Calculated properties

ScCu2Al [Fm-3m] | r2SCAN | elongation of the equilibrium morphology 1 | Wulff shape flatness 1 | largest {hkl} Wulff area fraction 49 % | area-averaged γ of the equilibrium crystal shape (ECS) 1.661 J m-2 | ΔEf (5 nm particle) -0.247 eV atom⁻¹ | Wulff crystal sphericity 0.97
Ni₂GeO₄ [Fd3̄m] | r2SCAN | fully quasi-harmonic mean linear thermal expansivity at room temperature computed with r2SCAN 6.1 10⁻⁶/K | absolute ratio of negative- to positive-Grüneisen mode contributions to thermal expansion at room temperature, calculated with r²SCAN 0.00 %